{"compound": "GaN with 2% AlN, doped with 10^15.2 cm⁻³ Mg, grown at 1250 °C with anion share 1 and 10^0 bar of hydrogen, annealed at 1250 °C", "method": "Our DFT code (r²SCAN)", "remark": "hydrogen from H2 or its compound with the anion, whichever gives it the lower chemical potential", "Fermi level position at room temperature [eV]": 0.287, "EA − EV [eV]": 0.219}
{"compound": "crystal of GeO2 with gallium doping of 10^16 per cm³, thermally annealed at 1000 °C following 1100 °C growth at anion share 1 under hydrogen at 10^0 bar", "method": "Our DFT code (r²SCAN)", "remark": "hydrogen from H2 or its compound with the anion, whichever gives it the lower chemical potential", "Fermi level position at room temperature [eV]": 0.217, "decimal logarithm of the solubility in atoms per cubic centimetre": 20.53, "supersaturation of the dopant [eV]": -2.18}
{"compound": "crystal of ZnO with lithium doping of 10^16.5 per cm³, thermally annealed at 950 °C following 1200 °C growth at anion share 0.85 under hydrogen at 10^0 bar", "method": "VASP (PBEsol with hybrid band edges)", "remark": "hydrogen from H2 or its compound with the anion, whichever gives it the lower chemical potential", "Fermi level position at room temperature [eV]": 0.424, "EA − EV [eV]": 0.400, "compensating charge density (log10 of the value in cm⁻³)": 16.04, "decimal logarithm of the solubility in atoms per cubic centimetre": 21.18, "supersaturation of the dopant [eV]": -1.17}
{"compound": "crystal of GaN with magnesium doping of 10^15.3 per cm³, thermally annealed at 950 °C following 1050 °C growth at anion share 1 under hydrogen at 10^0 bar", "method": "Our DFT code (r²SCAN)", "remark": "hydrogen from H2 or its compound with the anion, whichever gives it the lower chemical potential", "Fermi level position at room temperature [eV]": 0.282, "EA − EV [eV]": 0.218}
{"compound": "gallium-doped GeO2 containing 45 mol% SnO2, with a dopant concentration of 10^18.3 cm⁻³, after growth in 10^0 bar of hydrogen at 1000 °C and anion share 0.9 followed by annealing at 1000 °C", "method": "VASP (PBEsol with hybrid band edges)", "remark": "hydrogen from H2 or its compound with the anion, whichever gives it the lower chemical potential", "Fermi level position at room temperature [eV]": 0.776, "compensating charge density (log10 of the value in cm⁻³)": 18, "decimal logarithm of the solubility in atoms per cubic centimetre": 18.26, "supersaturation of the dopant [eV]": 0.0191}
{"compound": "AlN, doped with 10^17.6 cm⁻³ Mg, grown at 1400 °C with anion share 1", "method": "Our DFT code (r²SCAN)", "Fermi level position at room temperature [eV]": 0.224, "EA − EV [eV]": 0.309, "supersaturation of the dopant [eV]": -1.12}
{"compound": "(Mg, Si) co-doped AlN–9% GaN (10^15.2 cm⁻³ Mg, 10^16 cm⁻³ Si) annealed at 1125 °C after growth at 1125 °C in 10^0 bar of hydrogen at anion share 1", "method": "Our DFT code (r²SCAN)", "remark": "hydrogen from H2 or its compound with the anion, whichever gives it the lower chemical potential", "Fermi level position at room temperature [eV]": 4.34, "EA − EV [eV]": 0.300}
{"compound": "Be-doped AlN (10^15.5 cm⁻³) grown at 1050 °C with an anion share of 0", "method": "VASP (PBEsol)", "Fermi level position at room temperature [eV]": 0.906, "decimal logarithm of the solubility in atoms per cubic centimetre": 16.79, "supersaturation of the dopant [eV]": -0.509}